Calculated properties

r2SCAN+rVV10 gives the reaction MoO2Cl2 → MoO2Cl* + Cl* at a full inhibitor layer of (dimethylamino)trimethylsilane (bound by SiMe3(NMe2) + H* → SiC3H9* + C2H7N; 2.8 per nm²), less one molecule per cell, on hydroxylated wurtzite ZnO(0001), with 5.6 bridging OH per nm² (1.44 nm² cell) (remark: the polar slab has an unscreened field) a q_Bader of the reacting Zn atom at the transition state of 1.31 e, a q_Bader of the reacting O atom at the transition state of -1.24 e, a q_Bader of the reacting Mo atom at the transition state of 2.65 e and a q_Bader of the reacting Cl atom at the transition state of -0.72 e.